First-principles data

AgMgIrF6 (silver magnesium iridium fluoride) in P-31c, 193Ir Mössbauer spectrum
functional: DFT-r2SCAN
iridium isomer shift referenced to metallic iridium: -3.10 mm/s

Fe3Ir2Pt in P4/mmm, 193Ir Mössbauer spectrum
functional: DFT-r2SCAN
iridium isomer shift referenced to metallic iridium: 0.57 mm/s

Fe2IrPt5 intermetallic in Pbam, 193Ir Mössbauer spectrum
functional: DFT-r2SCAN
iridium isomer shift referenced to metallic iridium: -0.21 mm/s

BaIrO4 (barium iridium oxide) in P-1, 193Ir Mössbauer spectrum
functional: DFT-r2SCAN
iridium isomer shift referenced to metallic iridium: 1.04 mm/s

K2AgIrBr6 (potassium silver iridium bromide) in R-3, 193Ir Mössbauer spectrum
functional: r2SCAN+rVV10
iridium isomer shift referenced to metallic iridium: -2.08 mm/s

CuIrF6 (copper iridium fluoride) in P-1, 193Ir Mössbauer spectrum
functional: DFT-r2SCAN
iridium isomer shift referenced to metallic iridium: -1.80 mm/s

HoIrGe in Pnma, 193Ir Mössbauer spectrum
functional: DFT-r2SCAN
iridium isomer shift referenced to metallic iridium: 0.01 mm/s

bilayer iridate Sr3Ir2O7 in I4/mmm, 193Ir Mössbauer spectrum
functional: DFT-r2SCAN
iridium isomer shift referenced to metallic iridium: -1.30 mm/s